1. barium iron lead oxide (BaFe$_2$PbO$_6$) [P4/mmm, no. 123], F replacing O (6-fold site), dopant: F, 8.33%: DFT-LDA N(E) within ~0.4 eV of E$_F$ 0.306 states/eV per atom, spin polarization ratio near the Fermi energy -23.17 %, total spin moment per cell 13.4 Bohr magnetons, largest on-site spin moment 2.745 Bohr magnetons
2. cubic InAs [F-43m, no. 216]: HSE06 hybrid DFT calculated band gap 0.5 eV [expt.: band gap = 0.35 eV (bulk)]
3. ilmenite-type NaNbO$_3$ (10-11) surface [R-3, no. 148], 17.9 Å thick film: DFT (PBE) γ$_{surf}$ 0.6 J/m2
4. scandium thallium sulfide (ScTlS$_2$) [P6$_3$/mmc, no. 194], Ca replacing Tl, 1/8 substitution: PET-OMAD-S (machine-learned potential) substitution energy -2.5 eV
5. ruthenium nickel silicide (RuNi$_7$Si$_4$) [C2/m, no. 12], (100) surface, 10.1 Å thick film: DFT (PBE) (remark: doubtful: it includes the strain energy of another functional's geometry) γ$_{surf}$ 1.9 J/m2
6. ordered Hf$_{0.5}$Zr$_{0.5}$SSe [Cm, no. 8], 2D slab, 1 monolayer: r2SCAN+D3(BJ) hole eff. mass (directional harmonic avg.) 0.226 mₑ
7. rock-salt SrTe [Fm-3m], (110) surface, 11.7 Å film: HSE06@PBE ionization potential (IP) 4.5 eV
8. beta-FeB [Pnma], (001) surface, 7.9 Å film: DFT-LDA vacuum work function 5.1 eV [expt.: FeB (Pnma): work function = 3.6 eV]
9. CaTaO3 [Pm-3m], neutral O vacancy, 40-atom cell, from the pure elements: DFT (PBEsol) (remark: doubtful) E$_{form}$ 4.5 eV
10. Si$_4$GeC$_3$ [P-43m, no. 215]: WC (remark: doubtful) N(E) within ~0.4 eV of E$_F$ 0.117 states/eV per atom
11. sodium gold selenide (NaAuSe) [P6$_3$/mmc, no. 194], (11-20) surface, 8.8 Å thick film: DFT (PBEsol) conduction band minimum below the vacuum level 3.2 eV
12. tungsten phosphide (WP) [P-6m2, no. 187], (11-20) surface, 11.3 Å thick film: DFT (PBE) vacuum work function 4.8 eV